Simulation summary

At the SevenNet-l3i5 (machine-learned potential) level, TiIrO4 [Cmmm] shows a shear modulus (Hill average) of 77.49 GPa and a Young's modulus (Hill average) of 209.3 GPa.
At the DFT (PBE) level, the HfTiSi2 (010) surface [P21/m] (7.4 Å film) (remark: doubtful: it includes the strain energy of another functional's geometry) shows a surface energy of 1.88 J/m².
According to PET-MAD-S 1.6 (machine-learned potential), a neutral As-on-P antisite (site 3 of 4) in In4GaP4As [Cm] (30-atom cell, from the pure elements) has a defect formation energy of -0.10 eV.
According to PBEsol+D3(BJ), Si substituting for Ga in Li2GaPTe [P4/mmm] (25% Si) (remark: doubtful) has a density of states within about 0.4 eV of the Fermi level of 0.286 states/eV per atom.